amorphous InGaZnO4 of low density (5.53 g/cm³), In atom (neighbours O at 2.10, 2.10, 2.13, 2.18 and 2.21 Å; nearest metal Ga at 2.91 Å; 4.75 Å from the defect) at an O vacancy (charge +1; the missing O was bonded to 2 In and 1 Ga; nearest metals In at 2.0 Å, Ga at 2.0 Å, In at 2.7 Å, Ga at 2.9 Å and Zn at 3.3 Å) | HSE06 on r2SCAN geometries (remark: a learned potential made the glass; this form is never the stable one in HSE06) | site-projected s spin magnetisation (PAW sphere) 0.003 electrons | p-projected spin density integrated over the atomic PAW sphere 0.002 electrons | d-orbital spin population in the atom's PAW sphere 0.001 electrons